crystal, space group, system, functional, remark, result
BaTa2As2O11, R-3m, +1.5% shear strain between [1-100] and [11-20], r2SCAN, -, average nearest-neighbor distance ⟨dNN⟩ 1.825 Å; d_min(As–first shell) 1.661 Å; maximum distance from As to its first-shell neighbors 1.700 Å
ZrSi4C5, R3m, on the lattice of TiSi4C5, r2SCAN, -, average nearest-neighbor distance ⟨dNN⟩ 1.877 Å; Zr-site bond length averaged over the 4 nearest neighbours 2.084 Å
Ga4N2PAs, Cm, +1.12% shear strain between [010] and [100], r2SCAN, -, average nearest-neighbor distance ⟨dNN⟩ 2.079 Å; d_min(Ga–first shell) 1.955 Å; maximum distance from Ga to its first-shell neighbors 2.388 Å
Mo2O2ICl7, P1, "+1.5% biaxial strain in the (100) plane, other dimensions held", r2SCAN+rVV10, -, average nearest-neighbor distance ⟨dNN⟩ 2.129 Å; d_min(O–first shell) 1.696 Å; maximum distance from O to its first-shell neighbors 1.697 Å
thallium copper indium chloride TlCu2InCl6, R-3, "uniaxial strain ∥ [11-20]: -2.25%, transverse dimensions constant", HSE06, -, average nearest-neighbor distance ⟨dNN⟩ 2.372 Å; d_min(Cl–first shell) 2.246 Å; maximum distance from Cl to its first-shell neighbors 2.256 Å
scandium titanium oxide Sc2TiO, P6_3/mmc, "(0001)-plane biaxial strain: +2%, cell clamped out of plane", r2SCAN, -, average nearest-neighbor distance ⟨dNN⟩ 2.474 Å; d_min(O–first shell) 2.279 Å; maximum distance from O to its first-shell neighbors 2.279 Å
V-Cu compound VCu2, Cmcm, using the VAu2 cell parameters, PBEsol, -, average nearest-neighbor distance ⟨dNN⟩ 2.777 Å; Cu-site bond length averaged over the 10 nearest neighbours 2.819 Å
wurtzite ZnPo, -, "(0001)-plane biaxial strain: +3%, cell clamped out of plane", r2SCAN, -, average nearest-neighbor distance ⟨dNN⟩ 2.776 Å; d_min(Zn–first shell) 2.776 Å; maximum distance from Zn to its first-shell neighbors 2.801 Å
cobalt aluminum selenide Co3Al2Se6, R3, magnetic moments in a 120° arrangement, PBEsol, -, average nearest-neighbor distance ⟨dNN⟩ 2.304 Å
La-Ni-Ga compound La2NiGa10, I4/mmm, "(100)-plane biaxial strain: +3%, cell clamped out of plane", r2SCAN, -, average nearest-neighbor distance ⟨dNN⟩ 2.651 Å; d_min(Ni–first shell) 2.522 Å; maximum distance from Ni to its first-shell neighbors 2.570 Å
Co-Pd-Au-In compound CoPdAu2In, P3m1, "uniaxial strain ∥ [0001]: +2%, transverse dimensions constant", r2SCAN, -, average nearest-neighbor distance ⟨dNN⟩ 2.691 Å; d_min(Au–first shell) 2.590 Å; maximum distance from Au to its first-shell neighbors 2.966 Å
Y2WMoSi2C, Cm, "+2% uniaxial strain along [001], other dimensions held", r2SCAN, -, average nearest-neighbor distance ⟨dNN⟩ 2.314 Å; d_min(C–first shell) 1.999 Å; maximum distance from C to its first-shell neighbors 2.019 Å
W3TiC2Ge2, P3m1, using the Nb3TiC2Ge2 cell parameters, r2SCAN, -, average nearest-neighbor distance ⟨dNN⟩ 2.301 Å; W-site bond length averaged over the 3 nearest neighbours 2.158 Å
vanadium cadmium oxide V4CdO10, Amm2, "uniaxial strain ∥ [001]: +1.5%, transverse dimensions constant", r2SCAN, -, average nearest-neighbor distance ⟨dNN⟩ 1.760 Å; d_min(Cd–first shell) 2.215 Å; maximum distance from Cd to its first-shell neighbors 2.218 Å
Eu4Sb2O, I4/mmm, "(001)-plane biaxial strain: +2.4%, cell clamped out of plane", PBEsol, -, average nearest-neighbor distance ⟨dNN⟩ 2.753 Å; d_min(O–first shell) 2.440 Å; maximum distance from O to its first-shell neighbors 2.440 Å
BaCrPO6, P312, using the BaMoPO6 cell parameters, r2SCAN, -, average nearest-neighbor distance ⟨dNN⟩ 1.869 Å; Cr-site bond length averaged over the 6 nearest neighbours 1.906 Å
Ti3VO8, Immm, on the lattice of HfTi3O8, r2SCAN, -, average nearest-neighbor distance ⟨dNN⟩ 1.968 Å; V-site bond length averaged over the 6 nearest neighbours 1.980 Å
indium sulfide InS, Pnnm, +3% [010]/[001] shear strain, r2SCAN, -, average nearest-neighbor distance ⟨dNN⟩ 2.526 Å; d_min(In–first shell) 2.526 Å; maximum distance from In to its first-shell neighbors 2.802 Å
W-Ir-Co compound WIr2Co, I4/mmm, AFM ↑↓↑↓, PBEsol, -, average nearest-neighbor distance ⟨dNN⟩ 2.667 Å
bismuth selenide BiSe2, C2/m, "uniaxial strain ∥ [010]: -3.6%, transverse dimensions constant", HSE06+D3, -, average nearest-neighbor distance ⟨dNN⟩ 2.591 Å; d_min(Bi–first shell) 2.712 Å; maximum distance from Bi to its first-shell neighbors 2.962 Å
Eu2PBr, R-3m, "+2% uniaxial strain along [11-20], other dimensions held", PBEsol, -, average nearest-neighbor distance ⟨dNN⟩ 2.926 Å; d_min(Br–first shell) 3.116 Å; maximum distance from Br to its first-shell neighbors 3.153 Å
niobium sulfide Nb9S8, P1, using the V9S8 cell parameters, r2SCAN, -, average nearest-neighbor distance ⟨dNN⟩ 2.394 Å; average distance from the Nb site to its first coordination shell 2.569 Å
tantalum antimonide Ta3Sb2, R-3m, using the V3Sb2 cell parameters, r2SCAN, -, average nearest-neighbor distance ⟨dNN⟩ 2.733 Å; Ta-site bond length averaged over the 11 nearest neighbours 2.781 Å
cadmium mercury zinc telluride CdHgZn6Te8, Cm, "uniaxial strain ∥ [010]: +3%, transverse dimensions constant", r2SCAN, -, average nearest-neighbor distance ⟨dNN⟩ 2.687 Å; d_min(Cd–first shell) 2.798 Å; maximum distance from Cd to its first-shell neighbors 2.839 Å
rubidium gallium hafnium oxide RbGaHf2O6, P4/mmm, "(110)-plane biaxial strain: +4.5%, cell clamped out of plane", r2SCAN, -, average nearest-neighbor distance ⟨dNN⟩ 2.113 Å; d_min(Ga–first shell) 1.904 Å; maximum distance from Ga to its first-shell neighbors 1.960 Å
V3Re2Al, P4/mmm, on the lattice of V3Ta2Al, r2SCAN, -, average nearest-neighbor distance ⟨dNN⟩ 2.675 Å; Re-site bond length averaged over the 14 nearest neighbours 2.874 Å
Cr-W-Rh compound CrWRh10, Cm, using the CrWCo10 cell parameters, PBEsol, -, average nearest-neighbor distance ⟨dNN⟩ 2.440 Å; Rh-site bond length averaged over the 12 nearest neighbours 2.474 Å
manganese cobalt gallium silicide Mn4Co2GaSi, P-4m2, "(001)-plane biaxial strain: +2.4%, cell clamped out of plane", PBEsol, doubtful, average nearest-neighbor distance ⟨dNN⟩ 2.451 Å; d_min(Ga–first shell) 2.488 Å; maximum distance from Ga to its first-shell neighbors 2.492 Å
Nb-Ir compound NbIr2, Cmcm, using the CrIr2 cell parameters, r2SCAN, -, average nearest-neighbor distance ⟨dNN⟩ 2.614 Å; Nb-site bond length averaged over the 12 nearest neighbours 2.659 Å
W-Co-Ag compound W2Co3Ag3, Amm2, +1.5% [100]/[001] shear strain, r2SCAN, -, average nearest-neighbor distance ⟨dNN⟩ 2.461 Å; d_min(Ag–first shell) 2.614 Å; maximum distance from Ag to its first-shell neighbors 2.969 Å
Hf-Pd-Au compound HfPdAu, I4mm, using the HfPdCu cell parameters, r2SCAN, -, average nearest-neighbor distance ⟨dNN⟩ 2.749 Å; Au-site bond length averaged over the 10 nearest neighbours 2.774 Å
CaZrSeO6, P312, on the lattice of CaZrTeO6, r2SCAN, -, average nearest-neighbor distance ⟨dNN⟩ 1.937 Å; Se-site bond length averaged over the 6 nearest neighbours 1.831 Å